crystal	space group	measured	functional	remark	heat of formation [eV atom⁻¹]
AlB2-type HfB₂	No. 191	formation enthalpy = -80 kcal/mol (298 K)	DFT (LDA)	doubtful: it includes the strain energy of another functional's geometry	-1.09
Ta2O5	Pbam	Ta2O5 (β, orthorhombic): formation enthalpy = -3.0283 eV/atom	SevenNet-0 (machine-learned potential)	-	-2.82